Calculated properties

amorphous indium-zinc oxide (2:1 In:Zn), H atom (neighbours In at 1.77 Å (which has 4 O), In at 2.41 Å (3 O); nearest O at 2.43 and 2.69 Å) at an O vacancy with one H 2.8 Å away (charge -1; as H on metal; the missing O was bonded to 3 In; the metals nearest to the vacant site are In at 1.4 Å, Zn at 2.0 Å, Zn at 2.4 Å, In at 2.5 Å and Zn at 3.2 Å) / LAK on r²SCAN geometries (remark: such values missed their lab check, which had only other elements; a learned potential made the glass; the structure isn't a minimum in HSE06; it may ionize in a larger cell; metals trap two of the electrons, and in HSE06 such forms are almost never as stable as charge +1) / ²H quadrupole coupling C_Q (eQV_zz/h): 0.051 MHz / quadrupolar asymmetry: 0.20